Compound, Symmetry, Case, Method, Remark, Result, observed
V3WSeTe7, #6, -, optB88-vdW, -, "near-Fermi-level density of states (DOS, window half-width ≈ 0.4 eV) 0.766 states/eV per atom", -
anti-Th3P4-type La4Sb3, -, -, GGA-PBE, doubtful, "near-Fermi-level density of states (DOS, window half-width ≈ 0.4 eV) 0.957 states/eV per atom", -
NbTiHfN3, #164, -1.5% uniaxial strain parallel to [0001], LDA, -, "near-Fermi-level density of states (DOS, window half-width ≈ 0.4 eV) 0.392 states/eV per atom", -
Ga6Se2Te7, #12, -, rev-vdW-DF2, -, "near-Fermi-level density of states (DOS, window half-width ≈ 0.4 eV) 0.381 states/eV per atom", -
niobium(IV) oxide, #12, -, optB88-vdW, "doubtful: the average over energy may be far from the value at the Fermi level itself, and can even change the other way", "near-Fermi-level density of states (DOS, window half-width ≈ 0.4 eV) 0.314 states/eV per atom", -
Nb8C3N5, #38, +2.25% axial strain along [010] at fixed cross-section, LDA, -, "near-Fermi-level density of states (DOS, window half-width ≈ 0.4 eV) 0.434 states/eV per atom", -
B2 HgMn, -, (111)-plane biaxial strain: +1.5%, LDA, -, "near-Fermi-level density of states (DOS, window half-width ≈ 0.4 eV) 0.698 states/eV per atom; largest atomic spin magnetic moment 3.757 μ_B", "unstrained HgMn (Pm-3m): ordered moment 3.7 μB (powder, for Mn, neutron diffraction)"
Ga6PNAs3Sb, #8, (010)-plane biaxial strain: -0.5%, GGA-PBE, -, "near-Fermi-level density of states (DOS, window half-width ≈ 0.4 eV) 0.087 states/eV per atom; strain energy Es 0.449 meV/atom; mean biaxial stress (tension positive) -0.705 GPa", -
PbAs2Sb2O9, #139, under an applied pressure of 10 GPa, GGA-PBE, doubtful, "near-Fermi-level density of states (DOS, window half-width ≈ 0.4 eV) 0.086 states/eV per atom", -
NbTa2C3, #187, -3% axial strain along [0001] at fixed cross-section, WC, -, "near-Fermi-level density of states (DOS, window half-width ≈ 0.4 eV) 0.407 states/eV per atom", -
Ga8CoY2, #123, (110)-plane biaxial strain: +2.4%, GGA-PBE, -, "near-Fermi-level density of states (DOS, window half-width ≈ 0.4 eV) 0.343 states/eV per atom", -
Ru5Si3, #193, lattice parameters set to Fe5Si3 values, GGA-PBE, -, "near-Fermi-level density of states (DOS, window half-width ≈ 0.4 eV) 0.696 states/eV per atom", -
Al9Pt2Ca, #191, (0001)-plane biaxial strain: -2%, GGA-PBE, -, "near-Fermi-level density of states (DOS, window half-width ≈ 0.4 eV) 0.301 states/eV per atom; strain energy Es 9.985 meV/atom; mean biaxial stress (tension positive) -4.306 GPa", -
WNb, #65, -, LDA, -, "near-Fermi-level density of states (DOS, window half-width ≈ 0.4 eV) 0.694 states/eV per atom", -
NbIr2RuO8, #44, -, WC, -, "near-Fermi-level density of states (DOS, window half-width ≈ 0.4 eV) 0.413 states/eV per atom", -
CoMnSi, #62, -, LDA, doubtful, "near-Fermi-level density of states (DOS, window half-width ≈ 0.4 eV) 1.016 states/eV per atom", -